Simulation summary

With a mean-field microkinetic model on rev-vdW-DF2 (worse than guessing on published processes), we obtain for ruthenium thermal ALD on the Ru(101̄5) surface by alternating Ru(Me-amd)2(CO)₂ and H₂ pulses (doses: 10 Pa for 2 s then 100 Pa for 10 s, with 5 s purges, Me-amd: N,N'-dimethylacetamidinate) (remark: this model missed its lab check; every site acts as a step edge in the model; the precursor already loosens a ligand as it lands; the model has no sink for the precursor's carbon, so any that stays limits growth; no sign that the precursor is stable; rests on which adsorbates are assumed to crowd each other; the precursor may go on decomposing, so the real window may end far lower; the film may be impure; by-products leave only because the model's crowding weakens their binding) a highest temperature of the ALD window, scanned from 50 to 400 °C of 100 °C.
With a mean-field microkinetic model on r²SCAN+rVV10//rev-vdW-DF2 (worse than guessing on published processes), we obtain for thermal ALD of Rh on Rh(111) using sequential exposures to Rh(acac)(CO)₂, O₃ and H₂ (doses: 10 Pa for 2 s then 100 Pa for 10 s then 100 Pa for 10 s, with 5 s purges, acac: acetylacetonate) (remark: this model missed its lab check; the model has no sink for the precursor's carbon, so any that stays limits growth; no sign that the precursor is stable; the slab's lower magnetic state isn't used) a highest temperature of the ALD window, scanned from 50 to 400 °C of 325 °C.